DFT results

We ran r2SCAN meta-GGA on HfTa5 in Cmmm and found that its electrons per atom (filled shells, Hf 5d) is 3.1, its band centre from the Fermi level (filled shells, Hf 5d) is -1.73 eV, its electrons per atom (filled shells, Ta 5d) is 4.0 and its band centre from the Fermi level (filled shells, Ta 5d) is -1.64 eV.